[DFT-PBE] Al₈CuRh₂Co (space group Cmmm, #65), -1% biaxial strain parallel to (100): a-axis lattice constant = 5.485 angstrom, cell length b = 8.416 angstrom, c-axis lattice parameter = 8.392 angstrom, ρ_calc = 4.665 g cm⁻³, average distance from each atom to its closest neighbor = 2.486 angstrom, minimum first-shell coordination distance d_min of Al = 2.455 angstrom